Crystal, Symmetry, measured, Functional, Band gap pressure coefficient [meV/GPa], Calculated volumetric deformation potential of the energy gap [eV], Calculated logarithmic volume derivative of the minimum direct bandgap [eV], Modulus of hydrostatic compression [GPa]
TiMgN2, R-3m, -, r2SCAN meta-GGA, -5.0, 1.09, -1.43, 217
MoSrO4, Cmcm, MoSrO4 (I41/a): bulk modulus = 73 GPa, r2SCAN meta-GGA, -24.3, 1.18, 1.18, 48.6
Ca2MgWO6, I4/m, -, r2SCAN meta-GGA, 14.9, -2.21, -2.27, 148
CaGeP2, I-42d, -, r2SCAN meta-GGA, -71.6, 3.10, 0.17, 43.3